Simulation summary

Formula  Symmetry  Functional  Long-time d-shell moment in the paramagnet (maximum over sites) [Bohr magnetons]  Largest equal-time local magnetic moment of any d shell [Bohr magnetons]  Effective mass enhancement
tetragonal CrIr4  #87  PBEsol+DMFT  0.703  2.156  1.294